Simulation summary

PBE run on ordered NiGe0.5Si0.5 (P2_1), (001)-oriented surface, 13.8 Å slab (remark: doubtful: it includes the strain energy of another functional's geometry) finished: surface energy per unit area = 0.6 J m⁻²
revTPSS run on magnesium oxide (MgO) (Fm-3m), (110)-oriented surface, 7.5 Å slab finished: surface energy per unit area = 2.4 J m⁻²; vs experiment: MgO (Fm-3m): mean surface energy = 1 J/m² (298 K, in vacuum)
PBE run on Ni4Mn3Al (Im-3m) finished: magnetic moment per atom = 1.6 μ_B/atom
PBEsol run on SiO2 (Pna21), (100) surface, 5.1 Å film finished: VBM depth below vacuum = 8.4 eV; vs experiment: SiO2 (amorphous): ionisation energy = 9.4 eV
PBE+D3(BJ) run on Ta2W2S5Se3 (Cm), V_Se (q = 0) (site 3 of 3), 24-atom cell, chemical potentials of the pure elements finished: energy of formation = 2.8 eV
PBE run on Zn5S2Se2Te (R3m), (11-20) surface, 6.1 Å film finished: surface energy per unit area = 0.3 J m⁻²
PET-OMAD-S (machine-learned potential) run on HfReSi (P31m), Hf_Re (q = 0), 27-atom cell, chemical potentials of the pure elements finished: energy of formation = 1.3 eV
PBEsol run on yttrium hafnate (Y2Hf2O7) (C2/m), (010)-oriented surface, 9.4 Å slab finished: surface energy per unit area = 1.3 J m⁻²
HSEsol run on rock-salt SnTe (Fm-3m), (001) surface, 12.8 Å film (remark: doubtful: the step to a band edge, which was taken from another method's bands, may not hold here) finished: electron affinity (EA) = 3.6 eV; vs experiment: SnTe (cubic, Fm-3m): electron affinity = 4.5 eV (298 K)
rSCAN run on sodium chromite (NaCrO2) (C2/m), O_i (q = 0), 32-atom cell, chemical potentials of the pure elements (remark: doubtful: it includes the strain energy of another functional's geometry) finished: energy of formation = 2.4 eV
PBE run on Al3InSb2As2 (Cmm2) finished: bulk elastic modulus = 53 GPa
PBE run on sphalerite-type cadmium selenide, (110)-oriented surface, 6.5 Å slab finished: VBM depth below vacuum = 5.7 eV; vs experiment: CdSe (wurtzite, P63mc): ionisation energy = 6.62 eV ((110) face, photothreshold)
PBE run on AlBN2, freestanding sheet (remark: doubtful: the cell and its end members may not have kept one structure) finished: ΔE_mix vs. isostructural 2D BN and 2D AlN = 291.8 meV per atom
WC run on Sn2GeSeTe2 (P3m1), (11-20)-oriented surface, 4.3 Å slab finished: electron affinity (EA) = 3.7 eV
PBE run on vanadium dioxide(R), (100)-oriented surface, 6.9 Å slab finished: surface energy per unit area = 0.5 J m⁻²
LDA run on Bi3SbSe3Te3 (Cm), freestanding sheet, thickness of 2 layers finished: m_e* = 0.09 mₑ